Crystal & Symmetry & System & Functional & Remark & Result \\
\hline
elementary step SiH$_{3}$CH$_{3}$* → CH$_{3}$* + SiH$_{3}$* on the Si-terminated tetragonal MoSi$_{2}$(112) slab bearing 1.8 C$_{6}$H$_{6}$ species per nm² & - & slab cell with a surface area of 1.65 nm² & harmonic transition-state theory on RPBE//rev-vdW-DF2 & the reactant is unbound in this method, so this means little & log10 of the forward rate constant in s⁻¹ (200 °C) -9.7; log10 of the forward rate constant in s⁻¹ (300 °C) -6.1; log10 of the forward rate constant in s⁻¹ (400 °C) -3.6 \\
wurtzite aluminum nitride & P6$_{3}$mc & O-for-N substitution ($\mathrm{O_{N}}$), net charge -1, off-centre O in the optimised geometry & PBEsol (partly with r2SCAN force constants) + T-matrix & not checked against measurements; the defect's scattering is probably a little low; a charged defect's resonance can depend on the cell's size & lowest resonant phonon-scattering frequency (sharp or broad, from the scattering phase shifts) 2.8 THz \\
non-crystalline In–Ga–Zn oxide with [In]:[Ga]:[Zn] = 2:3:1 & - & O atom (neighbours Ga at 1.90 Å (which has 6 O), Ga at 1.93 Å (5 O), In at 2.10 Å (6 O)), quenched structure 2, no defects, broadening of 1 eV, energy axis shifted so the ZnO peak matches experiment & r2SCAN with a full core hole & not checked against measurements; a learned potential made the glass & peak cross-section of the O K-edge absorption (1st of 4 peaks) 0.95 Mb; peak cross-section of the O K-edge absorption (2nd of 4 peaks) 0.71 Mb; peak cross-section of the O K-edge absorption (3rd of 4 peaks) 0.85 Mb; peak cross-section of the O K-edge absorption (4th of 4 peaks) 0.90 Mb \\
amorphous In-Ga-Zn oxide (In:Ga:Zn = 2:1:2) & - & Ga atom (bonded to 4 O; 3.76 Å from the defect) at interstitial H (charge +1; as a hydroxyl; nearest metals In at 2.5 Å, In at 2.5 Å, In at 2.7 Å, Zn at 3.0 Å and In at 3.3 Å) & LAK on r2SCAN geometries & such values missed their lab check; a learned potential made the glass & quadrupole coupling C_Q of ⁷¹Ga -10.6 MHz \\
Sc at the Σ9 (221)[1-10] symmetric tilt boundary in body-centred cubic Mo & - & solute in place of Mo, solute density per area 3.36 nm⁻² & PBEsol + Landauer transport & the same calculation in r2SCAN missed its lab check on pure metals' clean boundaries; may not be converged & specific resistance added to the clean boundary's 0.136 fΩ m²; specific resistance 0.982 fΩ m²; mean electron reflection probability 54.9 %; Landauer conductance per area 0.5588 ×10¹⁵ S/m² \\
amorphous In-Ga-O with In:Ga = 3:1 & - & In atom (neighbours O at 2.07, 2.11, 2.22 and 2.32 Å; H at 1.97 Å; nearest metal In at 3.33 Å; 1.97 Å from the defect) at an O vacancy holding one H (charge -1; as H on metal; the missing O was bonded to 4 In; nearest metals In at 2.0 Å, In at 2.3 Å, In at 2.3 Å, In at 2.3 Å and In at 3.6 Å) & HSE06 on r2SCAN geometries & such values missed their lab check, which had only other elements; a learned potential made the glass; it may ionize in a larger cell; metals trap two of the electrons, and in HSE06 such forms are almost never as stable as charge +1 & quadrupole coupling C_Q of ¹¹⁵In 249 MHz; field-gradient asymmetry η 0.82 \\
Si$_{2}$N$_{2}$O/Si(001) stack & - & Si atom (bonded to 1 F at 1.61 Å and 3 Si at 2.36 to 2.44 Å; bonded to the added F; 1.1 Å into the Si from the interface) at a Si dangling bond (backed by three Si) with added F (charge 0; 0.3 Å into the Si from the interface) in a stack & r2SCAN ΔSCF on HSE06 geometries & atoms' shifts narrowly missed their lab check; one small model of the interface; the frozen core made Si's shifts 12% too large in test molecules & core-level Si 2p binding-energy shift (relative to the mean line inside the Si without the defect) 1.24 eV \\
tantalum carbide & Fm-3m & freestanding 0.45-nm-thick (100)-oriented thin film, thickness of 2 atomic planes & RPBE on rescaled r2SCAN geometries & not checked against measurements & excess energy over the bulk crystal (0 K) 0.478 eV/atom; excess energy per nominal surface area (0 K) 1.52 J/m² \\
amorphous Ga-Zn-O with Ga:Zn = 1:2 & - & Zn atom (bonded to 4 O; 3.93 Å from the defect) at an O vacancy with one H 2.4 Å away (charge -1; as H on metal; the missing O was bonded to 1 Ga and 3 Zn; the metals nearest to the vacant site are Zn at 1.6 Å, Ga at 1.8 Å, Zn at 2.0 Å, Zn at 2.5 Å and Zn at 3.5 Å) & LAK on r2SCAN geometries & such values missed their lab check; a learned potential made the glass; metals trap two of the electrons, and in HSE06 such forms are almost never as stable as charge +1 & quadrupole coupling C_Q of ⁶⁷Zn 24.2 MHz \\
reaction CN* → C* + N* on Al/Cu-terminated η2-CuAl(001) (axes b < c < a) & - & - & rev-vdW-DF2 & - & C-N distance in the transition state (breaking bond) 2.11 Å; magnitude of the transition state's imaginary frequency (rigid slab) 354 cm-1; net Bader charge on the adsorbate in the transition state -3.22 e; zero-point correction to the forward barrier -0.06 eV \\
single O vacancy in the near-interface region of an amorphous SiO$_{2}$/(-201)-oriented β-Ga$_{2}$O$_{3}$ structure & - & 1.7 Å into the β-Ga2O3 from interface 1, total charge 0, reaction: the O vacancy + H2 → 2 H on its cations & r2SCAN & one path at one site in one model; the start was held apart, and is no minimum; only H's modes are counted, with one too many at the saddle; not checked against measurements & zero-point correction to the forward barrier (with hydrogen) -0.016 eV; zero-point correction to the forward barrier (with deuterium) -0.011 eV; zero-point correction to the reverse barrier (with hydrogen) -0.022 eV; zero-point correction to the reverse barrier (with deuterium) -0.015 eV; zero-point correction to the reaction energy (with hydrogen) 0.006 eV; zero-point correction to the reaction energy (with deuterium) 0.004 eV \\
reaction Ir(cod)(Cp)* → Ir(cod)* + (Cp)* on Ir(211) precovered with 5.5 H per nm² & - & 1.82 nm² cell, cod: 1,5-cyclooctadiene & r2SCAN+rVV10//rev-vdW-DF2 & the same calculation in rev-vdW-DF2 missed its lab check on clean surfaces' barriers; a lower path may have been missed & energy of the transition state relative to the gas-phase reactant -3.39 eV \\
gas-phase proton-transfer reaction Al(CH$_{3}$)F$_{2}$ + HF → AlF$_{3}$ + CH$_{4}$ & - & - & CCSD(T)//ωB97X-D3(BJ) & the same calculation in ωB97M-V missed its lab check on activation energies & activation enthalpy at 298 K (from separated reactants, singlet path) -19.0 kJ/mol \\
ruthenium & P6$_{3}$/mmc & V randomly substituted for Ru, 3.1 defects per 100 lattice sites, static lattice, directionally averaged & LDA + Kubo-Greenwood on PBEsol geometries & - & residual resistivity 6.3 μΩ cm; residual resistivity per defect concentration 2.0 μΩ cm per % of sites \\
regular Si atom (as a self-trapping site) near the interface of monoclinic HfO2(001) on amorphous SiO2 & - & within a-SiO$_{2}$, 0.6 Å beyond interface 1, first shell of 4 O & TASK & one site in one model; the carrier is trapped on other atoms nearby; involves a charge at which the stack's own anions bond to each other; the same calculation in HSE06 missed its lab check & effective correlation energy U (charge +1) -0.07 eV \\
SiO$_{2}$(101)-supported Mg_5 (α-cristobalite phase, 2.4 –OSiMe3 and 2.4 –OH per nm² of surface) & - & lowest-lying isomer found, unreacted with the support & r2SCAN+rVV10 & this method missed its lab check; an atom lies within the surface; may include a change of the surface itself; includes the cost of raising sunken adatoms to the surface; rests on an intact structure that is metastable against reacting with the surface & binding energy per atom against isolated adatoms (positive if bound) 0.40 eV \\